DFT results

[r²SCAN] interfacial N in the Cu(111)/TaN(111) coincidence cell (rocksalt TaN terminated by Ta), interfacial solute density of one atom per 0.72 nm², 13:9 surface cells in coincidence at 13.9°, TaN side strained by -2.3% and -2.3% (remark: not checked against measurements; an idealized interface, with no sites tried inside the TaN; the partner has distorted): impurity segregation energy at the preferred site with respect to an interstitial position in bulk Cu (negative = exothermic) = -2.78 eV